First-principles data

According to PBEsol, the Sn2SiGe3 (010) surface (Cm) (d_slab = 4.2 Å, hydrogen termination) has an electron affinity of 3.17 eV.
According to LDA, a two-dimensional (2D) nanosheet of Bi5SbTe2Se7 has an electron affinity of 5.19 eV.
At the WC level, the ordered ZnSe0.5Te0.25S0.25 (100) surface (I-42m) (t_film = 8.5 Å) shows an electron affinity of 3.96 eV.
According to LDA, the MgSiO3 (100) surface (C2/m) (t_film = 18.5 Å) has an electron affinity of 3.80 eV.